Calculated properties

amorphous indium gallium zinc oxide with an atomic ratio of In:Ga:Zn = 1:1:4, Zn atom (neighbours O at 1.91, 2.03 and 2.04 Å; H at 1.73 Å; nearest metal In at 3.13 Å; 1.58 Å from the defect) at an O vacancy holding one H (charge 0; as H on metal; the missing O was bonded to 1 In and 2 Zn; nearest metals Zn at 1.6 Å, In at 2.1 Å, In at 2.5 Å, Ga at 3.0 Å and Zn at 3.0 Å) / r²SCAN (remark: not checked against measurements; a learned potential made the glass; the isotropic part lacks core polarization; this form is never the stable one in HSE06) / isotropic HFCC of ⁶⁷Zn: -9.5 MHz / ⁶⁷Zn HFC tensor principal value of least magnitude: -7.3 MHz / principal ⁶⁷Zn hyperfine coupling constant of intermediate magnitude: -9.3 MHz / principal value of A(⁶⁷Zn) with the largest magnitude: -11.9 MHz